We ran r2SCAN meta-GGA on Cu_Zn (next to 3 S and 1 Te) in Cd2Zn2S3Te (space group No. 6) (1 in 8) and found that its cell parameter a is 6.755 Å, its lattice parameter b is 4.045 Å, its c lattice constant is 7.123 Å, its average distance from the dopant site to its 4 nearest neighbors is 2.414 Å and its per-atom volume change ΔV/V0 is -0.894 %.
When Sb_Zn (site 4 of 5) in CdZn5Te6 (space group No. 156) (1 in 15) is calculated with r2SCAN meta-GGA, the cell parameter a is 4.395 Å, the c lattice constant is 21.82 Å, the average distance from the dopant site to its 4 nearest neighbors is 3.040 Å and the per-atom volume change ΔV/V0 is 2.700 %.
When Te_S (site 3 of 8) in Cd5Hg3S8 (space group No. 156) (1 in 24) is calculated with r2SCAN meta-GGA, the cell parameter a is 4.199 Å, the c lattice constant is 27.33 Å, the average distance from the dopant site to its 4 nearest neighbors is 2.784 Å and the per-atom volume change ΔV/V0 is 1.341 %.
When O_B in Ba2Pt6BGe (space group No. 166) (1 in 4) is calculated with DFT (PBEsol), the cell parameter a is 6.028 Å, the c lattice constant is 18.04 Å, the average distance from the dopant site to its 6 nearest neighbors is 2.503 Å and the per-atom volume change ΔV/V0 is -0.092 %.
When Ge_Ga (site 1 of 5) in InGa7Sb8 (space group No. 25) (1 in 14) is calculated with r2SCAN meta-GGA, the cell parameter a is 4.395 Å, the lattice parameter b is 8.790 Å, the c lattice constant is 12.38 Å, the average distance from the dopant site to its 4 nearest neighbors is 2.733 Å and the per-atom volume change ΔV/V0 is 0.984 %.
When Gd_V in hexagonal VB2 (1 in 8) is calculated with DFT (PBEsol), the cell parameter a is 3.017 Å, the c lattice constant is 3.110 Å, the average distance from the dopant site to its 12 nearest neighbors is 2.410 Å and the per-atom volume change ΔV/V0 is 6.615 %.
When As_Al in gamma′-Ni3Al (1 in 8) is calculated with r2SCAN meta-GGA, the cell parameter a is 3.528 Å, the average distance from the dopant site to its 12 nearest neighbors is 2.498 Å and the per-atom volume change ΔV/V0 is 0.197 %.
We ran r2SCAN meta-GGA on Sr2AuCu3As4 (space group P-4m2) and found that its cell parameter a is 4.375 Å and its c lattice constant is 10.16 Å.